Computed values

PBEsol run on CsKAgAs (Ama2) finished: bulk elastic modulus = 20 GPa
PBEsol run on tetragonal Ca2Ni3P4 (#115) finished: bulk elastic modulus = 120 GPa
PBEsol run on monoclinic Ca2WO5 (#5) finished: bulk elastic modulus = 87 GPa
PBEsol run on rhombohedral LaTaAs2 (#166) finished: bulk elastic modulus = 113 GPa
HSE06 run on tetragonal Sr2PdCuN (#123) finished: bulk elastic modulus = 64 GPa
PBEsol run on rock-salt KCl finished: bulk elastic modulus = 19 GPa [measured: bulk modulus = 17.5 GPa (295 K)]
PBEsol run on tetragonal BaMg2PtAu (#107) finished: bulk elastic modulus = 60 GPa
PET-OMat-S (machine-learned potential) run on trigonal Sr2Zn3 (#164) finished: bulk elastic modulus = 25 GPa
PBEsol run on orthorhombic Ca2ZnNi2 (#71) finished: bulk elastic modulus = 67 GPa
PET-OMAD-S (machine-learned potential) run on monoclinic Hg3PI3 (#6) finished: bulk elastic modulus = 17 GPa
rVV10 run on rhombohedral HfSn2S6 (#148) finished: bulk elastic modulus = 35 GPa
HSE06 run on tetragonal B4P2AsSb (#115) finished: bulk elastic modulus = 148 GPa